[HSE] thallium samarium indium selenide Tl7Sm6InSe14 (R-3) (remark: 4f levels left out): calculated band gap with SOC = 0.98 eV